r²SCAN shifted to the HSE06 gap run on monoclinic AuSc2NpO8 in No. 12 finished: long-wavelength refractive index = 2.26, clamped-ion dielectric permittivity ε(∞) = 5.10, refractive index at a wavelength of 589 nm = 2.37, long-wavelength Δn = 0.276, refractive-index anisotropy at 589 nm = 0.313, optical absorption edge at 1 μm⁻¹ (direct transitions only) = 2.80 eV